| Compound | Space group | Functional | Remark | Mixing enthalpy with respect to R-3m PdCoO2 and R-3m PdCuO2 [meV atom⁻¹] |
|---|---|---|---|---|
| Pd2CoCuO4 | P2/m | AM05 | doubtful: it includes the strain energy of another functional's geometry | -1.139 |